| Crystal | Symmetry | System | Method | Remark | Conduction-band effective mass [m_0] | experiment |
|---|---|---|---|---|---|---|
| GaAl4As2Sb3 | I-4m2 | -0.5% biaxial strain in the (001) plane | r2SCAN+D4 | doubtful | 0.27 | - |
| C14H12N2O4 | P-1 | - | rVV10 | doubtful | 3.40 | - |
| cubic Xe | No. 225 | - | rVV10 | - | 0.35 | - |
| tetragonal ordered Sn0.125Ge0.125Si0.75 | No. 82 | biaxially strained by +2.4% in the (100) plane, cell otherwise fixed | TASK | - | 0.27 | - |
| HgMg4Se2Te3 | R3m | - | r²SCAN | - | 0.15 | - |
| NaNbO3 | Pm-3m | - | HSE06 | doubtful | 0.41 | - |
| C16H8Br2N2O2 | P21/c | - | r2SCAN+D3(BJ) | doubtful | 7.97 | - |
| wurtzite-stannite MgCu2SiS4 | - | - | LDA | - | 0.24 | - |
| chalcopyrite ZnGeP2 | No. 122 | (110) biaxial strain, ε = -0.5% | PBEsol | - | 0.35 | - |
| gamma-SeO2 | - | +1.8% [001]/[100] shear strain | r2SCAN+D3(BJ) | doubtful: the differences between the cells may be largely numerical noise or rounding | 0.88 | - |
| Ga2Al5P7 | R3m | +2% uniaxial strain along [11-20], other dimensions held | r²SCAN | - | 0.36 | - |
| orthorhombic C2Cl4N3As | No. 63 | - | rVV10 | - | 1.48 | - |
| monoclinic C2H9N4O4P | No. 9 | - | HSE06+D3(BJ) | doubtful | 2.96 | - |
| chalcopyrite CuBSe2 | - | (001) biaxial strain, ε = -4.5% | PBEsol | - | 0.41 | - |
| rhombohedral Mg2Hg2ZnS5 | No. 160 | - | r²SCAN | - | 0.16 | - |
| triclinic C18H10Cl2 | No. 2 | - | TASK | doubtful | 5.10 | - |
| monoclinic CaPb2O5 | No. 15 | - | v2-sregTM | - | 0.23 | - |
| SrPS4 | P-1 | - | HSE06 | doubtful | 1.80 | - |
| orthorhombic Cu2SiSe2S | No. 36 | - | r²SCAN | - | 0.18 | - |
| monoclinic Ga2AlAs3 | No. 8 | - | LDA | - | 0.04 | - |
| trigonal Ca2MgS3 | No. 164 | - | HSE06 | - | 0.41 | - |
| triclinic C28H14S2 | No. 2 | - | rVV10 | doubtful: the cell isn't fully relaxed | 5.97 | - |
| tetragonal LiCd2GaTe4 | No. 121 | - | PBEsol | - | 0.12 | - |
| triclinic ZnAl2S2TeSe | No. 1 | - | PBEsol | - | 0.26 | - |
| tetragonal CsLiSn4Cl10 | No. 97 | - | rev-vdW-DF2 | - | 0.61 | - |
| rhombohedral MgCd6Se5Te2 | No. 160 | - | r²SCAN | - | 0.10 | - |
| monoclinic Na2YBiO4 | No. 10 | - | OFR2 | - | 0.46 | - |
| tetragonal WO3 | No. 113 | biaxially strained by +1.5% in the (110) plane, cell otherwise fixed | r²SCAN | doubtful | 0.39 | unstrained WO3 (P21/c): electron mass 0.9 m_e (298 K, approximate value) |
| monoclinic LaMoN3 | No. 11 | biaxially strained by +2% in the (001) plane, cell otherwise fixed | PBEsol | - | 0.93 | - |
| alpha-KrF2 | - | - | HSE06+D3 | - | 1.15 | - |
| triclinic In2GeS5 | No. 1 | - | PBEsol+D3 | - | 0.30 | - |
| PbAl2ZrO6 | R32 | - | r²SCAN | - | 1.32 | - |